| formula | space group | system | theory | remark | result |
|---|---|---|---|---|---|
| surface-hydroxylated m-HfO₂(1̄11) (2.3 OH_t and 2.3 OH_br per nm²) | - | surface Hf atom (bonded to 6 O, and to Cl of the adsorbate; 1.9 Å below the adsorbate-free surface's top heavy atom; one of 2 alike) beside the adsorbed product of the step O-H* + Si2Cl6 → O-Si(SiCl3)Cl2* + HCl (SiCl3 = trichlorosilyl), coverage 0.76 per nm² | r2SCAN on r2SCAN+rVV10 geometries | the product may have lower forms; less sure, as electrons probably drifted into a level that the hole pulls down | Bader charge of Hf (with the core hole, counting its charge) 2.76 e |
| SiO₂(101) (α-cristobalite, single SiOH: 4.9 nm⁻²) | - | Hf atom (in C6H18HfMgN3O; bonded to O and 3 N) of the adsorbed product of the step Mg-O-H* + Hf(NMe2)4 → Mg-O-Hf(NMe2)3* + HNMe2 (earlier: MgCp2 binds at O-H and loses Cp as CpH, then H2O replaces the grafted group's Cp with OH, releasing CpH), coverage 0.61 per nm² | r2SCAN on r2SCAN+rVV10 geometries | the product may have lower forms | Bader charge of Hf (ground state) 2.33 e; Bader charge of Hf (with the core hole, counting its charge) 2.36 e; adsorbate's gain of Bader electrons with the core hole (which overstates the charge transfer) 0.07 |
| HfZrO4 | Pc | vacancy of O next to a vacancy of O, polar orthorhombic phase, Hf and Zr in alternate (001) planes, charge -2, on the O site with 2 Hf at 2.04 to 2.13 Å and 1 Zr at 2.17 Å and the O site with 2 Hf at 2.13 to 2.25 Å and 2 Zr at 2.13 to 2.26 Å | DFT (r2SCAN) | the vacancy's electrons may be shared out unevenly | Bader charge of Hf (one atom 1.6 Å from the defect's centre) 1.87 e; Bader charge of Zr (one atom 2.1 Å from the defect's centre) 2.09 e; Bader charge of O (one atom 2.3 Å from the defect's centre) -1.35 e; Bader charge of Zr (one atom 2.5 Å from the defect's centre) 1.77 e; Bader charge of O (one atom 2.5 Å from the defect's centre) -1.37 e; Bader charge of O (mean over 2 atoms 2.8 Å from the defect's centre) -1.35 e |
| pristine RuAl(110) | - | Hf atom (bonded to 4 Cl, and to Al of the surface) of intact adsorbed HfCl4, coverage 1.00 per nm² | r2SCAN on r2SCAN+rVV10 geometries | at best metastable, as a reacted form is lower | Bader charge of Hf (ground state) 1.76 e; Bader charge of Hf (with the core hole, counting its charge) 1.24 e; adsorbate's gain of Bader electrons with the core hole (which overstates the charge transfer) 1.33 |
| bare wurtzite ZnO(10-10) | - | Hf atom (in C6H18HfN3; bonded to 3 N, and to 2 O of the surface) of the adsorbed product of the step Hf(NMe2)4 → Hf(NMe2)3* + NMe2*, coverage 0.75 per nm² | r2SCAN on r2SCAN+rVV10 geometries | the product may have lower forms | Bader charge of Hf (ground state) 2.44 e; Bader charge of Hf (with the core hole, counting its charge) 2.44 e; adsorbate's gain of Bader electrons with the core hole (which overstates the charge transfer) 0.41 |
| 4H-SiC(0001) with a monolayer of OH (one on each top Si site) | - | Hf atom (in C8H25HfN4; bonded to 4 N, and to O of the surface) of reacted Hf(NMe2)4 (turned into C8H25HfN4 (with H from the slab, on O)), coverage 1.02 per nm² | r2SCAN on r2SCAN+rVV10 geometries | an idealized termination; other products may be lower | Bader charge of Hf (ground state) 2.44 e; Bader charge of Hf (with the core hole, counting its charge) 2.44 e; adsorbate's gain of Bader electrons with the core hole (which overstates the charge transfer) 0.20 |
| hydroxylated hexagonal La2O3(0001), with 10.0 OH per nm² | - | Hf atom (in C6H16HfN2; bonded to 2 N, and to 3 O of the surface) of the adsorbed product of the step O-H* + O-Hf(NEtMe)3* → (O)2Hf(NEtMe)2* + HNEtMe (earlier: Hf(NEtMe)4 binds at O-H and loses NEtMe as HNEtMe), coverage 0.83 per nm² | r2SCAN on r2SCAN+rVV10 geometries | one of several forms of this termination; the surface is metastable, as it has a lower form; the product may have lower forms; a little less sure, as it converged slowly | Bader charge of Hf (with the core hole, counting its charge) 2.52 e; adsorbate's gain of Bader electrons with the core hole (which overstates the charge transfer) 0.49 |
| monoclinic HfO2(010) between Pt(111) electrodes | - | Hf atom (bonded to 4 O at 1.97 to 2.12 Å and 2 Pt at 2.67 to 3.29 Å; 2.7 Å into the monoclinic HfO2(010) from the electrode's outer plane) in a stack | DFT (r2SCAN) | one small model of the interface | Bader charge of Hf (ground state) 2.53 e; gain of electrons on the atom with a core hole (in the bands within about 1 eV of the Fermi level) 0.13 |
| pristine β-Si₃N₄(0001) | - | Hf atom (bonded to 4 Cl, and to 3 N of the surface) of intact adsorbed HfCl4, coverage 0.67 per nm² | r2SCAN on r2SCAN+rVV10 geometries | the surface is metastable, as it has a lower form; partly dissociated, with a bond stretched by over 18% | Bader charge of Hf (ground state) 2.42 e |
| amorphous HfO2 and amorphous SiO2 between TiN(001) electrodes with 1.7 more O per nm² | - | Hf atom (bonded to 1 N at 1.96 Å and 5 O at 2.09 to 2.36 Å; bonded to the added N; 3.6 Å into the amorphous HfO2 from the electrode's outer plane) at N on O's site (2.0 Å into the amorphous HfO2 from the electrode's outer plane) in a stack | DFT (r2SCAN) | one small model of the interface | Bader charge of Hf (ground state) 2.61 e |
| hydroxylated MgO(111) (13.1 bridging OH/nm²) | - | Hf atom (bonded to 4 Cl, and to 3 O of the surface) of intact adsorbed HfCl4, coverage 1.09 per nm² | r2SCAN on r2SCAN+rVV10 geometries | - | Bader charge of Hf (ground state) 2.51 e; Bader charge of Hf (with the core hole, counting its charge) 2.52 e; adsorbate's gain of Bader electrons with the core hole (which overstates the charge transfer) 0.34 |
| lone hafnium atom on a free-standing one-layer 1H-WS₂ membrane with one missing S atom in the top face | - | where it lands from above | r2SCAN+rVV10 | - | Bader charge of Hf 1.32 e; Hirshfeld moment of Hf 0.00 μB; net spin moment 0 μB; shortest Hf-W distance 2.70 Å |